Calculated properties

Crystal	Space group	System	Theory	Remark	Result
RbGeF2Cl	P21/m	(010) surface, 12.0 Å film	HISS	-	computed direct band gap 5.145 eV
AgRbI2(100) surface	#119	slab thickness = 4.5 Å	HSE06 hybrid DFT	-	computed direct band gap 3.534 eV
BiNO4	#39	-	DFT-LDA	-	computed direct band gap 2.719 eV
Zn4HgSTe4	#160	-	HISS+SOC	-	computed direct band gap 0.647 eV; hole eff. mass (directional harmonic avg.) 0.204 m_e
Pt3HfS8	#12	atomically thin sheet, 1 ML	HSE06+D3	-	computed direct band gap 2.055 eV
CaOBr	#12	atomically thin sheet, 1 ML	HSE06+D3	-	computed direct band gap 5.146 eV; hole eff. mass (directional harmonic avg.) 0.800 m_e
Ta2W3S8Se2	Cm	sheet, 1 layer	HSE06+D3(BJ)	-	computed direct band gap 0.676 eV
ZrRb2Br6(111) surface	#225	slab thickness = 12.3 Å	HISS	-	computed direct band gap 4.575 eV
PbAg2Br4(110) surface	#12	slab thickness = 4.2 Å	SG4	-	computed direct band gap 1.686 eV
CuAgCs2O4	#38	-	r2SCAN meta-GGA	-	computed direct band gap 1.641 eV
W2S2SeTe	#8	atomically thin sheet, 1 ML	N12-SX	-	computed direct band gap 2.074 eV
W2S3Te	#8	-	HISS	-	computed direct band gap 1.955 eV; hole eff. mass (directional harmonic avg.) 0.724 m_e
ZrS2	P21/m	(100) surface, 9.6 Å film	HSE06 hybrid DFT	-	computed direct band gap 2.021 eV
GaAl2As3	Pmn21	(010) surface, 12.1 Å film	HSE06 hybrid DFT	-	computed direct band gap 2.117 eV
Ca2MgO3	Immm	(001) surface, 19.5 Å film	GW (G0W0 from PBEsol)	doubtful	computed direct band gap 3.668 eV
MoSSe	#51	atomically thin sheet, thickness of 2 layers	HSE06+D3	-	computed direct band gap 2.021 eV
Ti2PbO5(100) surface	#59	slab thickness = 9.3 Å	HSE12s	-	computed direct band gap 4.260 eV
Cs2PtF6	P-3m1	-	HSE06 hybrid DFT	-	computed direct band gap 4.995 eV
Na4KI5(100) surface	#71	slab thickness = 4.6 Å	HSE12	-	computed direct band gap 4.753 eV
Nb2Na2Se3S(11-20) surface	#156	slab thickness = 8.7 Å	HSE06 hybrid DFT	-	computed direct band gap 1.271 eV
BiAuCa2(110) surface	#225	slab thickness = 10.6 Å	HSE06 hybrid DFT	-	computed direct band gap 0.536 eV
Ge4SSe3	#36	atomically thin sheet, 1 ML	HSE06 hybrid DFT	-	computed direct band gap 1.733 eV; hole eff. mass (directional harmonic avg.) 0.203 m_e
CuBSe2(010) surface	#33	slab thickness = 7.3 Å	HSE06 hybrid DFT	-	computed direct band gap 2.750 eV
HgGeS(11-20) surface	#156	slab thickness = 8.9 Å	r2SCAN+SOC	-	computed direct band gap 1.165 eV
Zr4S5SeTe2	Pm	sheet, 1 layer	HSE06+D3(BJ)	-	computed direct band gap 0.664 eV
HgMgI2	#166	-	DFT (PBEsol)	-	computed direct band gap 3.033 eV
BeP2(001) surface	#14	slab thickness = 10.3 Å	HSEsol	-	computed direct band gap 0.904 eV
CaCs2Cl2I2(100) surface	#139	slab thickness = 8.1 Å	r2SCAN meta-GGA	-	computed direct band gap 4.261 eV
Ga5PAs2Sb2(100) surface	#119	slab thickness = 4.1 Å	HSE06 hybrid DFT	-	computed direct band gap 1.495 eV
AlInO3(11-20) surface	#161	slab thickness = 10.3 Å	HSE06 hybrid DFT	-	computed direct band gap 3.475 eV
LaKSSe	#160	-	DFT-LDA	-	computed direct band gap 2.549 eV
MgTi3O6	-	(11-20) film, about 8 Å thick (on the ordered crystal's own axes), with Se for the outermost O	DFT (PBEsol)	-	computed direct band gap 0.218 eV